DFT results

3C-SiC (F-43m) with N on 3.12% of the C sites (1.5×10²¹ cm⁻³), periodic array of neutral dopants, at the undoped r2SCAN lattice, no spin-orbit coupling | HSE06 on r2SCAN geometries (remark: this method missed its lab check) | E$_F$ − E$_V$ 2.842 eV | m*$_e$,opt 0.358 m₀ | intraband plasma frequency 2.41 eV
R3m InGaZnO$_4$ with 25% of the In atoms replaced by Hf (3.1×10²¹ cm⁻³), crystalline, Ga and Zn in distinct layers, ordered neutral dopants, lattice constants fixed at pristine r2SCAN values, SOC neglected | r2SCAN (remark: the same calculation in HSE06 missed its lab check) | E$_F$ − E$_V$ 3.658 eV | shift of the absorption edge to higher energy 1.914 eV | m*$_e$,opt 0.707 m₀ | intraband plasma frequency 2.45 eV
Hf-doped InGaZnO$_4$ (R3m, 4% of Ga sites, 4.9×10²⁰ cm⁻³), crystalline, Ga and Zn in distinct layers, ordered neutral dopants, lattice constants fixed at pristine r2SCAN values, SOC neglected | LAK on r2SCAN geometries (remark: the same calculation in HSE06 missed its lab check) | E$_F$ − E$_V$ 2.761 eV | shift of the absorption edge to higher energy 0.786 eV | m*$_e$,opt 0.364 m₀ | intraband plasma frequency 1.36 eV
monoclinic β-Ga$_2$O$_3$ (C2/m) with 5.56% of the O atoms replaced by Br (3.2×10²¹ cm⁻³), periodic array of neutral dopants, site beside 3 Ga (1 of them tetrahedral), at the undoped r2SCAN lattice, no spin-orbit coupling | LAK on r2SCAN geometries (remark: the same calculation in HSE06 missed its lab check; forms that distort the whole host were lower) | E$_F$ − E$_V$ 4.743 eV | shift of the absorption edge to higher energy 1.510 eV | m*$_e$,opt 0.650 m₀ | intraband plasma frequency 2.59 eV
SiGe (F-43m) with Bi on 1.56% of the Ge sites (3.7×10²⁰ cm⁻³), ordered alloy, periodic array of neutral dopants, at the undoped r2SCAN lattice, no spin-orbit coupling | LAK on r2SCAN geometries (remark: the same calculation in HSE06 missed its lab check) | E$_F$ − E$_V$ 1.191 eV | m*$_e$,opt 0.332 m₀ | intraband plasma frequency 1.23 eV
1.3×10²¹ cm⁻³ As-doped SiC (polytype 4H, P63mc, C-site dopant fraction 2.78%), neutral dopant in a periodic supercell, hexagonal site with 4 Si neighbors, undoped r2SCAN lattice parameters, 3m site symmetry, without SOC | LAK on r2SCAN geometries (remark: the same calculation in HSE06 missed its lab check; another form is close in energy, and other methods may prefer it) | E$_F$ − E$_V$ 3.035 eV | m*$_e$,opt 0.460 m₀ | intraband plasma frequency 2.01 eV
P-substituted SiGe (F-43m, 1.56% P occupancy on the Ge site, 3.7×10²⁰ cm⁻³), atomically ordered alloy, neutral dopants on a regular lattice, r2SCAN cell of the dopant-free crystal, SOC off | TASK on r2SCAN geometries (remark: the same calculation in HSE06 missed its lab check) | E$_F$ − E$_V$ 1.217 eV | m*$_e$,opt 0.336 m₀ | intraband plasma frequency 1.23 eV
Te-substituted InAs (F-43m, 1.56% Te occupancy on the As site, 2.8×10²⁰ cm⁻³), periodic doping, neutral charge state, lattice vectors held at pristine r2SCAN+rVV10 values, SOC off | TASK on r2SCAN geometries (remark: the same calculation in HSE06 missed its lab check; the sampled k-points may miss some valleys) | E$_F$ − E$_V$ 1.786 eV | shift of the absorption edge to higher energy 1.230 eV | m*$_e$,opt 0.256 m₀ | intraband plasma frequency 1.22 eV
heavily doped Si (Fd-3m) with Bi substituting for 1.85% of the host atoms (9.2×10²⁰ cm⁻³), neutral dopants arranged periodically, fixed undoped r2SCAN cell, without spin-orbit interaction | TASK on r2SCAN geometries (remark: the same calculation in HSE06 missed its lab check) | E$_F$ − E$_V$ 1.204 eV | m*$_e$,opt 0.360 m₀ | intraband plasma frequency 1.87 eV
SiGe (F-43m) with 6.25% of the Ge atoms replaced by P (1.5×10²¹ cm⁻³), atomically ordered alloy, neutral dopants on a regular lattice, r2SCAN cell of the dopant-free crystal, SOC off | r2SCAN (remark: the same calculation in HSE06 missed its lab check; the sampled k-points may miss some valleys) | E$_F$ − E$_V$ 1.124 eV | m*$_e$,opt 0.401 m₀ | intraband plasma frequency 2.24 eV
ZnO:Ti (P63mc, [Ti] = 2.6×10²¹ cm⁻³, 6.25% of Zn sites), neutral dopants arranged periodically, fixed undoped r2SCAN cell, without spin-orbit interaction | TASK on r2SCAN geometries (remark: the same calculation in HSE06 missed its lab check; the band is ill-defined, so it's taken as rigid; dopant states pin the Fermi level, so the carrier count is an estimate) | E$_F$ − E$_V$ 3.578 eV | shift of the absorption edge to higher energy 1.706 eV
GaN in the P63mc structure containing 9.2×10²⁰ germanium impurities per cubic centimeter on 2.08% of the gallium lattice positions, neutral dopants arranged periodically, fixed undoped r2SCAN cell, without spin-orbit interaction | TASK on r2SCAN geometries (remark: the same calculation in HSE06 missed its lab check) | E$_F$ − E$_V$ 4.068 eV | shift of the absorption edge to higher energy 1.246 eV | m*$_e$,opt 0.408 m₀ | intraband plasma frequency 1.76 eV
ZnO:In (P63mc, [In] = 1.2×10²¹ cm⁻³, 2.78% of Zn sites), neutral dopants arranged periodically, fixed undoped r2SCAN cell, without spin-orbit interaction | TASK on r2SCAN geometries (remark: the same calculation in HSE06 missed its lab check) | E$_F$ − E$_V$ 2.983 eV | shift of the absorption edge to higher energy 1.056 eV | m*$_e$,opt 0.469 m₀ | intraband plasma frequency 1.86 eV
Bi-substituted SiGe (F-43m, 3.12% Bi occupancy on the Ge site, 7.3×10²⁰ cm⁻³), atomically ordered alloy, neutral dopants on a regular lattice, r2SCAN cell of the dopant-free crystal, SOC off | LAK on r2SCAN geometries (remark: the same calculation in HSE06 missed its lab check) | E$_F$ − E$_V$ 1.248 eV
heavily doped Ge (Fd-3m) with P substituting for 1.56% of the host atoms (6.8×10²⁰ cm⁻³), periodic arrangement of neutral dopant atoms, undoped bulk r2SCAN cell dimensions, without spin-orbit coupling, E$_{CBM}$ evaluated at L | TASK on r2SCAN geometries (remark: the same calculation in HSE06 missed its lab check; the sampled k-points may miss some valleys) | E$_F$ − E$_V$ 1.137 eV | shift of the absorption edge to higher energy 0.474 eV | m*$_e$,opt 0.174 m₀ | intraband plasma frequency 2.33 eV
Sb-substituted SiGe (F-43m, 1.56% Sb occupancy on the Si site, 3.7×10²⁰ cm⁻³), atomically ordered alloy, neutral dopants on a regular lattice, r2SCAN cell of the dopant-free crystal, SOC off | LAK on r2SCAN geometries (remark: the same calculation in HSE06 missed its lab check) | E$_F$ − E$_V$ 1.239 eV | m*$_e$,opt 0.342 m₀ | intraband plasma frequency 1.22 eV